DFT results

Ir1 Li2 O3 in C2/m was studied in DFT-r2SCAN, where its K0 equals 128 GPa. Ba2 Be1 O4 Sr1 in C2/c was studied in r2SCAN+rVV10, where its calculated bandgap equals 3.3 eV. Cs1 S2 Sc1 in R-3m was studied in r2SCAN+rVV10, where its net magnetic moment μ equals 0.0 Bohr magnetons per atom. Ca7 Ge16 O40 Pt1 in Pm was studied in r2SCANh, where its calculated band-gap energy (incl. SOC) equals 2.29 eV, its theoretical density equals 5.45 g/cm³ and its ΔE vs. competing phases equals 43 meV per atom. Er1 S3 Sc1 in Pnma was studied in DFT-r2SCAN, where its cell volume per atom equals 21 A^3/atom. Within DFT-r2SCAN, Zr4AlBi2N2 in P63/mmc is found to have a ΔEf of -1.0 eV per atom. Ce1 F6 Li1 Rb2 in Fm-3m was studied in r2SCAN, with the LDA for the positron, where its bulk positron lifetime equals 180 ps. Within DFT-r2SCAN, Al1 B1 Cu1 N4 P1 (1 0 3) in I-4 is found to have an E_surf of 1.9 J/m². Within DFT-r2SCAN, CdGeO3 perovskite (0 1 2) is found to have an ionization potential of 7.0 eV. Al6 Mg9 Na8 P16 Si1 in P1 was studied in the study of doping limits (r2SCAN, against HSE06's band edges), where its p-type Fermi level limit above Ev equals 0.92 eV, its n-type dopability limit below the conduction-band minimum (CBM) equals 1.06 eV and its lower of the n-type and p-type doping limits equals 0.92 eV. C2 Ta1 V2 Zn1 in P63/mmc was studied in DFT-r2SCAN, where its ΔEf equals -0.5 eV per atom. Within r2SCAN+rVV10, Be1 Cd2 In1 Li1 Mg1 S6 (0 0 1) in P2/m is found to have a semilocal ionization energy of 7.04 eV and an EA (semi-local DFT) of 4.78 eV. Within DFT-HSE06, Ba1 Bi1 K12 S25 Y13 in P1 is found to have a calculated bandgap of 2.1 eV. Within r2SCAN+rVV10, Li2HgSn2F12 in P312 is found to have a shear modulus μ of 24 GPa and an elastic modulus of 64 GPa. Within DFT-r2SCAN, Gd2 Mg3 O12 Si3 in I41/acd is found to have a ΔEf of -3.3 eV per atom. Within G0W0 from r2SCAN, before the exciton, alpha-Na2MoO4 is found to have a calculated G0W0 band gap without excitonic effects of 7.48 eV. Bi1 Cs5 Nb1 O3 in Cmc21 was studied in r2SCAN+rVV10, where its calculated bandgap equals 0.0 eV. As2 Co3 Ge1 in P-62m was studied in DFT-r2SCAN, where its maximum local magnetic moment equals 0.66 μB, its saturation magnetization equals 0.00 T, its abs((N_↑ − N_↓)/(N_↑ + N_↓)) at EF equals 0.00 % and its E(lowest non-FM order) − E(FM) equals -9 meV per magnetic atom. As1 Cd2 P3 Si2 in C2 was studied in DFT-r2SCAN, where its calculated bandgap equals 1.5 eV. Within r2SCAN+D4, Hf1 Se6 Zr2 in P-3m1 is found to have a calculated bandgap of 0.7 eV. Within DFT-r2SCAN, Sb2 Si1 Zr6 in Immm is found to have a ΔEf of -0.8 eV per atom. Within DFT-r2SCAN, Ga2 N4 Sn1 Zn1 in I-42m is found to have a K0 of 173 GPa. Within DFT-r2SCAN, Ge2 Ru2 Sr1 (0 0 1) in I4/mmm is found to have a work function of 1.9 eV. AlVO3 in R-3 was studied in r2SCAN+U+rVV10, where its calculated bandgap equals 1.4 eV. The (100) surface of LiMg4RhF12 in I41md was studied in DFT-r2SCAN, where its E_ads of CO (this calculation's functional) equals -2.71 eV and its adsorbate bond length d(CO) equals 1.128 Å. Ba1 Te4 Y2 (1 1 0) in I-42d was studied in r2SCAN+rVV10, where its E_surf equals 0.6 J/m². Cu2 La1 Si2 (1 0 2) in I4/mmm was studied in DFT-r2SCAN, where its E_surf equals 1.4 J/m². Within DFT-r2SCAN, a neutral Tl vacancy in TlAgMgCdSe4 in Pc is found to have a net magnetic moment of the vacancy supercell relative to the pristine supercell of 1 μB. C16 K7 Mo1 Na8 in Pm was studied in DFT-r2SCAN, where its cell volume per atom equals 18 A^3/atom. Within DFT-r2SCAN, Ge3 Mn2 O18 Sr6 Ti1 in Cmmm is found to have a net magnetic moment μ of 0.0 Bohr magnetons per atom. Within DFT-r2SCAN, Mg4 O5 Zn1 in I4/m is found to have an electronic dielectric permittivity εel (r2SCAN meta-GGA) of 3.30. Mo15 Ru1 W16 in Immm was studied in DFT-r2SCAN, where its theoretical density equals 14.80 g/cm³, its ΔE vs. competing phases equals 33 meV per atom, its crystal binding energy relative to isolated atoms equals 6.80 eV per atom and its DOS at the Fermi level equals 0.62 per eV per atom.